DFT results

rev-vdW-DF2 run on bare Cu(111), ordered monolayer of the alkyne C14H26 (R-C≡CH → RCC* + ½ H2, R = dodecyl), 3.64 molecules per nm², 1 per cell finished: tail gauche bond count = 0 per cell, mean molecule–substrate bond count = 4 per molecule, avg. bond length, adsorbate C to substrate Cu = 2.12 Å
RPBE on rescaled r2SCAN geometries run on Ir in Fm-3m, interstitial F, under 1 bar each of HF and H2, if no compound forms (remark: not checked against measurements) finished: common logarithm of the equilibrium F-to-host atom ratio in solid solution at 100 °C = -101.5, common logarithm of the equilibrium F-to-host atom ratio in solid solution at 400 °C = -58.4, common logarithm of the equilibrium F-to-host atom ratio in solid solution at 800 °C = -38.4
B3LYP-D4/C-PCM run on second intermediate in the aqueous cleavage of the Si-Ge bond of Si(OSiH3)3-GeH3 (a cluster model of SiGe under its native oxide) by HF, 3 further explicit waters, etchant at 1 mol/L, associative path; at this point: with the bond broken and a new group on the center (remark: a structure keeps a stray imaginary mode) finished: Si-Ge bond distance (bond to the leaving group) = 4.028 Å, new-bond length d(Si–F) = 1.607 Å, angle between the newly formed bond and the leaving-group bond = 171 deg
B2GP-PLYP-D3(BJ)//ωB97X-D3(BJ) run on process e⁻ + Pb(OH)2 → Pb(OH)⁻ + OH (DEA, gas phase) (remark: not checked against measurements) finished: thermodynamic threshold (T = 0 K) = 2.68 eV
r2SCAN-D4//ωB97X-D3(BJ) run on gaseous TaH2⁻, triplet, anion of: tantalum dihydride (remark: a ground state's spin is unsure) finished: E_elec(S = 2) − E_elec(S = 1) = -0.20 eV
r2SCAN+rVV10 + transition-state theory with a kT/h prefactor run on near-interface Si dangling bond (back bonds: 2 N, 1 O) in Si2N2O on Si(001), 3.4 Å into the amorphous Si2N2O from interface 2, total charge 0, reaction: Si• + H2O → Si-OH + H (remark: one path at one site in one model; the bonds that change differ from those named; the released atom ends up bonded, not free; not checked against measurements) finished: log10 of the reverse-reaction rate per second with zero-point vibrational energy correction, 125 °C = -8.2, log10 of the reverse-reaction rate per second with zero-point vibrational energy correction, 400 °C = 0.7
r2SCAN on HSE06 geometries run on 4H-silicon carbide in #186, C-site vacancy paired with P at the Si position (V_C–P_Si), 4H polytype, charge +2, spin 1/2, on the quasi-cubic site of C and the quasi-cubic site of Si, about C3v symmetry, nucleus: C with 4 Si at 1.85 to 1.90 Å, 4.87 Å from the atom with the most spin, mean of 3 alike finished: Voronoi spin population of the atom = 0.028 electrons
r2SCAN + a Boltzmann size-effect model run on L12 TiIr3 in #221, (111) surface orientation, [10-1] transport direction, no grain boundaries, purely diffuse surface scattering (remark: not checked against measurements; its bulk resistivity comes from a calculation that missed its lab check) finished: 295 K resistivity of a 5 nm-thick film = 20.7 μΩ·cm, 295 K resistivity of a 10 nm-thick film = 16.7 μΩ·cm, 295 K resistivity of a 20 nm-thick film = 14.6 μΩ·cm